DFT results

Ti4N4SO [Cm] was studied in SCAN (remark: doubtful: it includes the strain energy of another functional's geometry), where its energy of mixing from Ti2N2O and Ti2N2S in the Cmc21 structure equals 1.719 meV/atom.